Simulation summary

Formula; Space group; System; Functional; Remark; Result
monoclinic Ge1 S1 Se1; P21/m, No. 11; -; r2SCAN+rVV10; -; lowest optical phonon at the zone centre (negative if imaginary) 95.36 cm⁻¹
tetragonal Au4 Sc1; I4/m, No. 87; uniaxial strain ε = +2.4% along [110]; HSE06; -; lowest optical phonon at the zone centre (negative if imaginary) 72.26 cm⁻¹
SeOF2; P21/m; at 3 GPa; HSE06+D3; -; lowest optical phonon at the zone centre (negative if imaginary) 74.56 cm⁻¹
GaAlS2Se; Cm; -; SG4; -; "lowest optical phonon at the zone centre (negative if imaginary) 80.90 cm⁻¹; mean electronic relative permittivity 6.125; long-wavelength refractive index (mean over directions) 2.475"
trigonal Ga4 Se1 Te3; P3m1, No. 156; [0001]–[11-20] shear strain: +2.25%; rVV10; -; lowest optical phonon at the zone centre (negative if imaginary) 16.10 cm⁻¹
GeSi8C; R3m; -; PET-OMat-S (machine-learned potential); -; lowest optical phonon at the zone centre (negative if imaginary) 70.55 cm⁻¹
tetragonal As1 In2 P1; I-42d, No. 122; -; PET-OMAD-S (machine-learned potential); -; "lowest optical phonon at the zone centre (negative if imaginary) 57.04 cm⁻¹; mean lattice thermal conductivity at 300 K 31.59 W/(m K); lattice thermal conductivity across the c axis at 300 K 31.59 W/(m K); lattice thermal conductivity along the c axis at 300 K 31.56 W/(m K); mean lattice thermal conductivity at 300 K with a single isotope of each element 31.67 W/(m K)"
cubic Al1 O6 Ru1 Sr2; Fm-3m, No. 225; biaxially strained by +1.5% in the (001) plane, cell otherwise fixed; MACE-MPA-0 (machine-learned potential); not the ground state; lowest optical phonon at the zone centre (negative if imaginary) -45.21 cm⁻¹
orthorhombic Cu2 Ge1 Se2 Te1; Imm2, No. 44; -; PBEsol; -; lowest optical phonon at the zone centre (negative if imaginary) 51.28 cm⁻¹
Sr2InO4; I4/mmm; -; WC; -; lowest optical phonon at the zone centre (negative if imaginary) 28.09 cm⁻¹
Cr2Mn3Al; P4/mmm; -; HSE06; -; lowest optical phonon at the zone centre (negative if imaginary) 157.7 cm⁻¹
monoclinic In2 O7 Ti2; C2/m, No. 12; biaxially strained by -3% in the (001) plane, cell otherwise fixed; MACE-MPA-0 (machine-learned potential); -; lowest optical phonon at the zone centre (negative if imaginary) 84.72 cm⁻¹
orthorhombic B1 In1 P1 Sb1; Pmm2, No. 25; -; PET-OMAD-S (machine-learned potential); -; lowest optical phonon at the zone centre (negative if imaginary) 17.41 cm⁻¹
trigonal Bi4 Ge1 Te7; P-3m1, No. 164; -2.4% [11-20] uniaxial strain, lateral dimensions fixed; rVV10; -; lowest optical phonon at the zone centre (negative if imaginary) 11.27 cm⁻¹
TiPtS2Se2; P-3m1; at 6 GPa; BEEF-vdW; -; lowest optical phonon at the zone centre (negative if imaginary) 49.58 cm⁻¹
tetragonal Al1 N5 Sb4; I-4m2, No. 119; -; r²SCAN; -; lowest optical phonon at the zone centre (negative if imaginary) -318.1 cm⁻¹
orthorhombic Cu1 Pt1 Zr4; Cmmm, No. 65; -; PBEsol; -; lowest optical phonon at the zone centre (negative if imaginary) 48.48 cm⁻¹
orthorhombic Au2 Ge1 S1 Se2; Imm2, No. 44; -; PBEsol; -; lowest optical phonon at the zone centre (negative if imaginary) 18.22 cm⁻¹
Cu3Sn; P63/mmc; -2% biaxial strain in the (0001) plane; HSE06; -; lowest optical phonon at the zone centre (negative if imaginary) 86.69 cm⁻¹
trigonal Br3 F1 H2 Sc2; P3m1, No. 156; -; HSE06+D3; -; lowest optical phonon at the zone centre (negative if imaginary) 14.77 cm⁻¹
tetragonal As1 Cd4 Cs1 P2; P4/mmm, No. 123; -; r²SCAN; -; lowest optical phonon at the zone centre (negative if imaginary) 36.50 cm⁻¹
monoclinic Cr1 Fe1 Mn2 Ta2; C2/m, No. 12; -; r²SCAN; doubtful; lowest optical phonon at the zone centre (negative if imaginary) 140.1 cm⁻¹
Zr2As; I4/mmm; -2% uniaxial strain along [001]; r²SCAN; -; lowest optical phonon at the zone centre (negative if imaginary) 94.98 cm⁻¹
rhombohedral As4 B1 Ga2 In1; R3m, No. 160; -2.4% isotropic strain within the (0001) plane; PET-MAD-S 1.6 (machine-learned potential); -; lowest optical phonon at the zone centre (negative if imaginary) 42.86 cm⁻¹